DFT results

With PBE, we obtain for a 2D slab of SnPtSeS3 (remark: doubtful: it includes the strain energy of another functional's geometry) a mixing energy relative to isostructural SnPtS4 and SnPtSe4 sheets of 10.95 meV atom⁻¹.

With PET-MAD-S 1.6 (machine-learned potential), we obtain for a sheet of Sn2Pt2Se7S a mixing energy relative to isostructural SnPtS4 and SnPtSe4 sheets of 5.120 meV atom⁻¹.

Calculations on a 2D slab of SnPtSe3S with MACE-MPA-0 (machine-learned potential) yield a mixing energy relative to isostructural SnPtS4 and SnPtSe4 sheets of 9.941 meV atom⁻¹.